First-principles data

| Compound | Symmetry | Case | Method | Remark | Energy of substitution [eV] |
|---|---|---|---|---|---|
| AlPd$_9$V$_2$ | P4/mmm | tantalum at the vanadium position, 1-in-8 replacement | SevenNet-0 (machine-learned potential) | - | -1.4 |
| ZnSe | P42/mnm | Sb substituting for Se, 1 in 16 | PBEsol+D3(BJ) | doubtful: it includes the strain energy of another functional's geometry | 2.6 |
| Pd$_2$Si | P31m | tin at the silicon position (site 2 of 2), 1-in-9 replacement | MS1 | - | 0.3 |
| WAl12 | Im-3 | Cu substituting for Al, 1 in 48 | r2SCAN+SOC | doubtful: it includes the strain energy of another functional's geometry | 0.5 |
| Ba$_3$Ga$_2$Zn$_4$ | C2/m | aluminum at the zinc position (next to 2 Ga and 1 Zn), 1-in-12 replacement | DFT (r2SCAN) | doubtful: it includes the strain energy of another functional's geometry | -0.2 |
| ordered PbSe$_{0.5}$S$_{0.5}$ | P4/mmm | arsenic at the selenium position, (001)-oriented, in-plane biaxial strain of +0.75%, 1 of 8 sites doped | DFT-LDA | doubtful: it includes the strain energy of another functional's geometry | 1.5 |
| Ca$_2$O$_7$Ru$_2$ | Imma | iron at the ruthenium position (site 1 of 2), 1-in-8 replacement | BEEF-vdW | doubtful: it includes the strain energy of another functional's geometry | 0.3 |
| M-type LuTaO4 | C2/c | Ir substituting for Lu, 1 in 4 | DFT (PBEsol) | - | 10.2 |
| ZrTi2TaN4 | P2/m | V substituting for Ta, 1 in 4 | PET-OMat-S (machine-learned potential) | - | 0.0 |
| Cd$_2$Mg$_2$S$_3$Se | P3m1 | indium at the cadmium position (next to 1 S and 3 Se), 1-in-8 replacement | DFT-LDA | doubtful | 1.1 |
| Cd2SnO4 | Pbam | Br substituting for O (4-fold site), 1 in 16 | hybrid DFT (HSE06) | - | 3.4 |
| CoIn$_5$Sc | P4/mmm | nickel at the cobalt position, 1-in-4 replacement | PET-OMat-S (machine-learned potential) | - | -0.4 |
| CdMg$_2$O$_5$Zn$_2$ | I$\bar{4}$m2 | lanthanum at the magnesium position, 1-in-10 replacement | r2SCAN+D3(BJ) | doubtful: it includes the strain energy of another functional's geometry | -0.7 |
| PtIn2 | Fm-3m | Cd substituting for In, 1 in 16 | PET-MAD-S 1.6 (machine-learned potential) | - | 0.4 |
| InSbSe4 | P2/m | S substituting for Se (next to 2 In, 1 Sb and 1 Se), 1 in 16 | PET-OMAD-S (machine-learned potential) | doubtful: it includes the strain energy of another functional's geometry | 0.0 |
| AgC$_4$N$_3$ | Ima2 | platinum at the silver position, 1-in-6 replacement | r2SCAN+D3(BJ)-ATM | - | 1.2 |
| CdPbSeTe | R3m | sulfur at the tellurium position, 1-in-7 replacement | WC | doubtful: it includes the strain energy of another functional's geometry | -0.3 |
| chalcopyrite-type CuN$_2$P | - | bismuth at the phosphorus position, 1-in-8 replacement | r2SCAN+rVV10 | - | 5.9 |
| La5CuBi3 | P63/mcm | Ag substituting for Cu, 1 in 4 | SevenNet-l3i5 (machine-learned potential) | - | -0.1 |
| AgBiBr$_6$Cs$_2$ double perovskite | - | magnesium at the bismuth position, 1-in-4 replacement | DFT (PBEsol) | doubtful | -1.4 |
| P$_3$S$_4$Sc$_8$ | C2/m | arsenic at the phosphorus position (site 2 of 2), 1-in-6 replacement | PET-OMAD-S (machine-learned potential) | - | 0.4 |
| CMg$_2$OSc$_6$ | Fm$\bar{3}$m | cadmium at the magnesium position, 1-in-6 replacement | DFT (PBEsol) | - | -0.9 |
| HfZrMoZn | P4mm | Nb substituting for Zr, 1 in 8 | hybrid DFT (HSE06) | doubtful: it includes the strain energy of another functional's geometry | 0.1 |
| Ag$_9$Mg$_2$Sr | C2/m | indium at the silver position (site 1 of 3), 1-in-27 replacement | DFT-LDA | doubtful: it includes the strain energy of another functional's geometry | -0.2 |